Computed values

1. Cu₂CrS₄ (P4̄2m), under biaxial strain of +1% in the (001) plane: r²SCAN+rVV10 E_strain 1.598 meV per atom, mean biaxial stress (tension positive) 1.275 GPa
2. D019 Mn₃Ge, -2.25% uniaxial deformation along [0001]: HISS (remark: doubtful) E_strain 1.912 meV per atom, stress along the uniaxial loading direction (positive for tension) -1.617 GPa
3. LaNiCuGa (R3m), +1.5% uniaxial strain along [1-100]: MACE-MPA-0 (machine-learned potential) E_strain 1.184 meV per atom, stress along the uniaxial loading direction (positive for tension) 1.307 GPa
4. Li₃NbS₃Te (R3m), under biaxial strain of +1% in the (0001) plane: TM E_strain -0.611 meV per atom, mean biaxial stress (tension positive) 0.155 GPa